substrate-free ZrO2 film with a thickness of 8 cation layers, cut parallel to the (101) plane of the polar Pca21 crystal, polar axis: c, biaxial strain: +1.5%, adsorbates: none | r2SCAN+rVV10 (remark: not checked against measurements; it may have no barrier to the lower form; only metastable) | vacuum level offset ΔE_vac (positive polar face minus negative polar face): -1.26 eV
a 5-layer stack of WSe2 in AbA BcB CaC BcB AbA stacking, sites lettered from the bottom, anions in capitals | LDA (remark: not checked against measurements) | valence-band maximum (VBM) vs. vacuum above the slab: -4.973 eV | energy of the conduction band bottom with the top-side vacuum level set to zero: -4.002 eV
Mo(N2)(g) dissociating to Mo(g) and N2(g) | B2GP-PLYP-D3(BJ)//ωB97X-D3(BJ) (remark: not checked against measurements) | energy required to break the bond at T = 0 K: 0.02 eV
SiHCl(ads) → SiH(ads) + Cl(ads) on Si-terminated Mo3Si(110) | optB88-vdW//rev-vdW-DF2 (remark: not checked against measurements) | ΔE of reaction with adsorbates at infinite separation: 0.05 eV
splitting of a free InH2(OH) molecule into neutral InH(OH) and H fragments | ωB97M-V//ωB97X-D3(BJ) (remark: not checked against measurements) | energy required to break the bond at T = 0 K: 2.97 eV
elementary step Mo(C6H6)2* → Mo(C6H6)* + C6H6* on Mo(110) at an H precoverage of 11.4 nm⁻², 1.75 nm² surface supercell | RPBE//rev-vdW-DF2 (remark: any barrier to entering the layer is left out; DFT didn't follow the whole path) | transition-state energy relative to the gas-phase reactant: 1.52 eV
tetragonal (P42/nmc) ZrO2 with Ge on 6.25% of the cation sites, clamped to the polar phase's (001) plane at +2% biaxial strain, in its own lowest orientation, one quasi-random Zr30Ge2O64 cell | r2SCAN+rVV10 (remark: not checked against measurements; the tetragonal cell is distorted, and is tetragonal only on average) | short lattice constant of the pseudocubic cell: 5.041 Å | pseudocubic lattice parameter b_pc, with a_pc ≤ b_pc ≤ c_pc: 5.143 Å | largest of the three pseudocubic cell lengths: 5.402 Å
clean Cu(111), reaction [C2HN3]H* + RuO4 → [C2HN3]ORuO2(OH)* at a full inhibitor layer of 1,2,4-triazole (bound by triazole → C2H2N3* + ½ H2; 5.4 per nm²), 1.48 nm² surface unit cell | rev-vdW-DF2//r2SCAN+rVV10 (remark: not checked against measurements) | reaction energy from the separated reactants to the adsorbed products: -1.64 eV
zinc-blende SiGe, vacancy on the Si sublattice, chemically ordered alloy, most stable configuration at every charge state | HSE06 (remark: it may have changed its form; a charge isn't stable at this strain; not checked against measurements) | change in defect formation energy at -2% biaxial strain in the (001) plane, most favorable orientation, charge state +1, Fermi level at the VBM: -294 meV
baddeleyite-type HfO2, W at the Hf position, charge -1, spin 3/2, about C1 symmetry, nucleus: W with 7 O at 2.03 to 2.72 Å, part of the defect and with the most spin | r2SCAN on HSE06 geometries (remark: transition-metal guests' couplings missed their lab check; the orbital term is left out, and may be large; the isotropic part lacks core polarization; in a test radical the isotropic part was over 25% off the all-electron value) | axial part b of the tungsten-183 hyperfine interaction (A∥ = a_iso + 2b): 1.36 MHz
Si:Sn (Fd-3m, 3.12 at.% substitutional, N_Sn = 1.5×10²¹ cm⁻³), periodic neutral impurities, r2SCAN lattice of the undoped host, spin-orbit coupling neglected | r2SCAN (remark: not checked against measurements) | conduction band velocity renormalization v/v_undoped at the nominal Fermi level for one electron per dopant (corrected for Brillouin-zone folding): 1.01 | spectral weight of the unfolded conduction band at the level corresponding to one electron per dopant: 98 % | Sn contribution to the conduction band at the energy reached by filling it with one electron per dopant: 4.4 % | contribution of the replaced host atom to the conduction band before doping, at the Fermi level for one electron per dopant: 3.1 %
(101) face of alpha-cristobalite SiO2 carrying 4.9 hydroxyls per square nanometre as single silanols, C atom (in C4H13N2OZr; bonded to 3 H and N; C-N 1.47 Å; one of 3 alike) of the adsorbed product of the step O-Zr(NMe2)3* + H2O → O-Zr(NMe2)2(OH)* + HNMe2 (earlier: Zr(NMe2)4 binds at O-H and loses NMe2 as HNMe2), adsorption density 0.61 nm⁻² | r2SCAN ΔSCF on r2SCAN+rVV10 geometries (remark: not checked against measurements; the product may have lower forms) | ΔE_b(C 1s) vs. gas-phase Zr[N(CH3)2]4 (C bonded to 3 H and N): 0.05 eV | initial-state ΔBE of C 1s (reference: C bonded to 3 H and N in Zr(NMe2)4 vapor): 0.58 eV | final-state (screening) part of the C 1s shift (relative to C bonded to 3 H and N in gaseous Zr(NMe2)4): -0.53 eV
polar Pca2₁ Hf0.5Zr0.5O2 containing Ga on 12.5% of cation sites together with compensating O-site vacancies on 3.12% of O sites, zero stress, one Hf14Zr14Ga4O62 SQS supercell, coherent switching, oxygen moving across the cation planes, Pbcm pathway | r2SCAN+rVV10 (remark: this method missed its lab check; includes an atom's hop to another site; real films switch at far lower fields) | forward intrinsic coercive field (maximum-slope estimate from the switching path): 16.6 MV/cm | homogeneous-switching coercive field from the path's steepest slope, backward: 13.8 MV/cm
polar orthorhombic (Pca21) Hf0.5Zr0.5O2 with Ba on 3.12% of the cation sites and compensating vacancies on 1.56% of the O sites, stress-free, one quasi-random Zr16Hf15BaO63 cell, uniform polarization reversal with oxygen crossing the cation planes, through Pbcm | r2SCAN+rVV10 (remark: this method missed its lab check; real films switch at far lower fields) | forward intrinsic coercive field (maximum-slope estimate from the switching path): 16.1 MV/cm | homogeneous-switching coercive field from the path's steepest slope, backward: 16.6 MV/cm
(305)[010] symmetric tilt grain boundary in C11b MoSi2 | LAK + Landauer transport (remark: the same calculation in r2SCAN missed its lab check on pure metals' clean boundaries; a lower structure may exist; sensitive to the cell, as the crystal has few channels) | area-normalized resistance: 14.0 fΩ m² | mean electron reflectivity: 62.4 % | Landauer conductance per unit area: 0.04461 ×10¹⁵ S/m²
beta-Si3N4 in P63/m, Re at the Si position, spin state with total moment 1 μB for defect charge -4 and 2 μB for defect charge -5, metastable form of the defect at charge -5 | HSE06 (remark: one charge is never the lowest (negative U); an unsure charge correction; one charge would lose its carrier to a band; such values missed their lab check) | Franck–Condon energy E_FC in final charge state -4, from the ground-state geometry of initial charge state -5: 0.93 eV | HR factor, q = -4, starting at the q = -5 geometry: 31 | effective phonon energy ħΩ in charge state -4, along the -4/-5 configuration coordinate: 25 meV | Franck–Condon energy E_FC in final charge state -5, from the ground-state geometry of initial charge state -4: 1.18 eV | HR factor, q = -5, starting at the q = -4 geometry: 36 | effective phonon energy ħΩ in charge state -5, along the -4/-5 configuration coordinate: 29 meV
CH3CHCH2 on Al-terminated γ-TiAl(110) | optB88-vdW//rev-vdW-DF2 (remark: the same calculation in rev-vdW-DF2 missed its lab check) | adsorbate binding energy (negative = attractive): -0.45 eV | formation energy referenced to gas-phase CH4 and H2: 2.35 eV
interstitial hydrogen near the interface between amorphous Al2O3 and the underlying amorphous In3GaZn2O8, d = 2.3 Å from interface 1 into a-Al2O3, bonding: 1 O (q = +1), 1 Ga + 1 In (q = -1) | r2SCAN (remark: one site in one model; one charge is only metastable; its depth differs with its charge; the same calculation in HSE06 missed its lab check) | defect level (+1/-1) above E_V of a-In3GaZn2O8: 2.36 eV
In4PbBi3 in I4/mcm, relaxed using the r2SCAN functional | r2SCAN (remark: without dispersion, so weakly bound layers or chains may lie too far apart) | product of bulk resistivity and electron mean free path for current along a, with constant mean free path: 17.9 ×10⁻¹⁶ Ω m² | ρ₀λ product along c (constant mean free path approximation): 55.0 ×10⁻¹⁶ Ω m² | resistivity scaling figure of merit ρλ (constant-λ approximation, from orientation-averaged σ): 23.1 ×10⁻¹⁶ Ω m²
the reaction C2H5* → CH3CH* + H* on Ni/Si-terminated NiSi(010) (axes b < a < c) | rev-vdW-DF2 (remark: not checked against measurements) | ΔE of reaction with adsorbates at infinite separation: -0.06 eV
substitutional S (on Ti) at the (011) twin interface in Strukturbericht C54 TiSi2, solute loading 0.88 atoms nm⁻², a the shortest axis, c the longest | RPBE (remark: not checked against measurements) | E_seg (best site, relative to the matching site in bulk TiSi2, negative if bound): -0.65 eV
amorphous phase of In-Ga-Zn-O with 2:1:2 cation stoichiometry, O atom (of a hydroxyl; neighbours Zn at 2.09 Å (which has 4 O), In at 2.19 Å (6 O), In at 2.20 Å (6 O); H at 0.998 Å; 1.0 Å from the defect) at interstitial H (charge +1; as a hydroxyl; nearest metals In at 2.6 Å, Zn at 2.7 Å, In at 2.7 Å, In at 2.7 Å and In at 2.8 Å) | LAK ΔSCF on r2SCAN geometries (remark: a learned potential made the glass; without the cell's charged background, about 0.2 eV higher per unit of positive charge) | O 1s BE shift vs. mean O BE of the defect-free film: 1.24 eV
cristobalite-like GeSe2 in I-42d, La at the Ge position | DD-RSH-CAM (remark: a charge may not be stable; this method missed its lab check on levels) | spectral width of the emission at room temperature (e⁻ capture, initial q = 0): 0.51 eV
gaseous NI⁻, quartet, in loosely held pieces, anion of: nitrogen monoiodide | ωB97X-D3(BJ) | N–I separation: 3.095 Å